DFT results

crystal; space group; theory; result
Si: silicon with 2 B added and 3 Si removed, in charge state −2, structure 3eaf40; -; PBEsol; E − E_initial -0.37 eV
Mg8Pt4B; No. 227; DFT (r2SCAN); "volumetric mass density 7.13 g/cc; signed distance to the hull of all other phases (positive above) -11 meV atom⁻¹; E_coh 3.98 eV/atom; DOS at the Fermi level 0.20 per eV per atom"